{"formula": "Al3MnY3Si2", "sg": "No. 189", "xc": "r²SCAN", "mean atomic volume [A^3/atom]": 19}
{"formula": "pyrite-type SiN2", "case": "-2.4% uniaxial strain along [001]", "xc": "r²SCAN", "remark": "doubtful", "directional harmonic mean hole mass ⟨1/mh*⟩⁻¹ [m_0]": 0.715}
{"formula": "GeBi2S2Te2", "sg": "No. 25", "case": "at 2 GPa", "xc": "B3LYP", "mean atomic volume [A^3/atom]": 31}
{"formula": "Hg3MgSTe3", "sg": "No. 160", "xc": "PBEsol+D3(BJ)+SOC", "remark": "doubtful: it includes the strain energy of another functional's geometry", "formation energy from the elements [eV atom⁻¹]": -0.2}